DFT results

Crystal & Space group & Case & Theory & Remark & Cell volume per atom [A^3/atom] \\
\hline
intermetallic RhNiAl$_{2}$ & P4/mmm & at 4.5 GPa & GGA-PBE & - & 12.5 \\
intermetallic PdCo & P$\bar{3}$m1 & - & SevenNet-0 (machine-learned potential) & not the ground state & 13.6 \\